Computed values

At the LDA level, rhombohedral Y2ScAlO6 (space group R3) (remark: doubtful) shows an electron band mass of 1.65 m0. According to PBE, trigonal InAl2P2As (space group P3m1) has an electron band mass of 0.35 m0. According to r²SCAN, tetragonal BaSr3Ca2Mo2O12 (space group P-4m2) (remark: doubtful) has an electron band mass of 0.94 m0. At the PBEsol level, monoclinic Li2BiNbO6 (space group C2/m) shows an electron band mass of 0.67 m0. At the LDA level, a 2D slab of hexagonal MoSeTe (space group P6_3mc) (1L) shows an electron band mass of 0.59 m0. At the PW91 level, monoclinic InAlO3 (space group C2/m) shows an electron band mass of 0.23 m0. At the MS2 level, Al6GaBAs8 (space group P3m1) shows an electron band mass of 0.15 m0. At the r2SCAN+D3(BJ) level, a 2D slab of α-magnesium chloride (space group R-3m) (2L) shows an electron band mass of 0.38 m0. At the LDA level, monoclinic InGaAl2O6 (space group Cm) shows an electron band mass of 0.30 m0. At the vdW-DF-C09 level, monoclinic H4MgCdO4 (space group C2/m) shows an electron band mass of 0.35 m0. At the PBEsol+D3 level, monoclinic MgPb3I8 (space group P2/m) shows an electron band mass of 0.37 m0. According to LDA, a 2D slab of rhombohedral molybdenum disulphide (2L) (remark: doubtful) has an electron band mass of 0.74 m0. At the PBEsol+D3(BJ) level, monoclinic Mg4Zn3HgSe2Te6 (space group Cm) shows an electron band mass of 0.11 m0. At the PBEsol level, triclinic SnGeSi2O8 (space group P1) shows an electron band mass of 0.62 m0. According to PBE, a sheet of 3R-WS2 (space group R3m) (2 layers) has an electron band mass of 0.30 m0. At the r²SCAN level, triclinic NaCuCo2O4 (space group P-1) (remark: doubtful) shows an electron band mass of 0.95 m0. According to PBE+D3(BJ), a 2D slab of γ-gallium selenide (space group R3m) (2L) has an electron band mass of 0.14 m0. At the GLLB-SC level, a sheet of orthorhombic SiP2 (space group Pbam) (2 layers) shows an electron band mass of 0.26 m0. At the r²SCAN level, Mg2ZnCd3O6 (space group Cm) shows an electron band mass of 0.19 m0. At the LDA level, triclinic As3PNb4O16 (space group P1) shows an electron band mass of 2.82 m0. At the rev-vdW-DF2 level, cubic Zn4Te3Se (space group P-43m) shows an electron band mass of 0.07 m0. At the LAK level, monoclinic MgCd4HgSe4S2 (space group Cm) shows an electron band mass of 0.15 m0. According to LDA, rhombohedral NaLiTaNbO6 (space group R3) (remark: doubtful) has an electron band mass of 2.79 m0. According to PBE+D3(BJ), tetragonal In5P3As2 (space group I-4m2) (remark: doubtful: the gap is so narrow that the bands may be inverted) has an electron band mass of 0.02 m0. At the MS2 level, monoclinic ZrSn2GeSi2N8 (space group Pm) shows an electron band mass of 0.29 m0. According to r2SCAN+D3(BJ), Sr2SeS (space group P4/mmm) has an electron band mass of 0.40 m0. According to PBE, rhombohedral InGaSc2O6 (space group R3) has an electron band mass of 0.39 m0. At the PBE level, triclinic Zn2CdSSe2 (space group P1) shows an electron band mass of 0.11 m0. According to LDA, ScInGa3AlN6 (space group Cm) has an electron band mass of 0.21 m0. According to r²SCAN, cubic BaSrTiSnO6 (space group F-43m) (remark: doubtful) has an electron band mass of 3.20 m0. At the PBE level, monoclinic Ge2HfSi3N8 (space group Pm) shows an electron band mass of 0.39 m0. According to LDA, cubic KRbAgAlF6 (space group F-43m) has an electron band mass of 0.52 m0.